First-principles data

Formula, Space group, Case, Theory, Result
InAlSb2, "P-4m2, No. 115", -2.25% biaxial strain parallel to (001), PBEsol, energy relative to the unstrained structure 7.919 meV/atom; direction-averaged in-plane stress σip (positive for tension) -1.695 GPa
t-tellurium, -, +1.5% biaxial strain parallel to (10-10), PBEsol+D3, energy relative to the unstrained structure 3.109 meV/atom; direction-averaged in-plane stress σip (positive for tension) 1.091 GPa
hexagonal-diamond Ge, P63/mmc, +1.5% shear strain between [1-100] and [0001], PBEsol+SOC, energy relative to the unstrained structure 0.596 meV/atom; shear stress 0.550 GPa
InGaN2, "Cm, No. 8", "-1.5% uniaxial deformation along [010], cell otherwise fixed", PBEsol, "energy relative to the unstrained structure 2.552 meV/atom; uniaxial stress (+ tensile, − compressive) -3.963 GPa"
Hf3ZrO8, "P-4m2, No. 115", +1% [100] uniaxial strain, PBE, "energy relative to the unstrained structure 0.688 meV/atom; uniaxial stress (+ tensile, − compressive) 2.094 GPa"
NbW3Se6Te2, "Pm, No. 6", +0.8% [010] uniaxial strain, optB88-vdW, "energy relative to the unstrained structure 0.638 meV/atom; uniaxial stress (+ tensile, − compressive) 1.099 GPa"
Ga5AlSb6, "C222, No. 21", -1.5% biaxial strain parallel to (001), PBE, energy relative to the unstrained structure 3.519 meV/atom; direction-averaged in-plane stress σip (positive for tension) -1.218 GPa
MgZnO2, "Pmn2_1, No. 31", "under biaxial strain of +1.6% in the (001) plane, other dimensions fixed", PBE, energy relative to the unstrained structure 5.192 meV/atom; direction-averaged in-plane stress σip (positive for tension) 4.322 GPa
Mg3ZnO4, "Pmmm, No. 47", "-3% uniaxial deformation along [100], cell otherwise fixed", rigid-ion Morse (force field), "energy relative to the unstrained structure 8.957 meV/atom; uniaxial stress (+ tensile, − compressive) -10.55 GPa"
Li2PNO2, Cmc21, +2% biaxial strain in the (010) plane, SevenNet-0 (machine-learned potential), energy relative to the unstrained structure 4.270 meV/atom; direction-averaged in-plane stress σip (positive for tension) 3.387 GPa
L12 NiAu3, -, "+3% uniaxial deformation along [110], cell otherwise fixed", MACE-MPA-0 (machine-learned potential), "energy relative to the unstrained structure 7.646 meV/atom; uniaxial stress (+ tensile, − compressive) 4.678 GPa"
Ag11CuSn4, "Pmm2, No. 25", -1.2% biaxial strain parallel to (001), PET-MAD-S 1.6 (machine-learned potential), energy relative to the unstrained structure 1.574 meV/atom; direction-averaged in-plane stress σip (positive for tension) -1.161 GPa
Mg2Sc2AlGaO8, "Pm, No. 6", +1.6% [100] uniaxial strain, PET-OMat-S (machine-learned potential), "energy relative to the unstrained structure 1.611 meV/atom; uniaxial stress (+ tensile, − compressive) 2.838 GPa"
TiPtSi, "F-43m, No. 216", +0.5% [001] uniaxial strain, CHGNet 0.3.0 (machine-learned potential), "energy relative to the unstrained structure 0.003 meV/atom; uniaxial stress (+ tensile, − compressive) 0.008 GPa"
Pt2NCl, "P-4m2, No. 115", "under biaxial strain of +1.6% in the (001) plane, other dimensions fixed", PET-OMat-S (machine-learned potential), energy relative to the unstrained structure 5.590 meV/atom; direction-averaged in-plane stress σip (positive for tension) 3.380 GPa
Cu3Zn2, "R-3m, No. 166", "under biaxial strain of +4.5% in the (0001) plane, other dimensions fixed", PBE, energy relative to the unstrained structure 34.54 meV/atom; direction-averaged in-plane stress σip (positive for tension) 8.395 GPa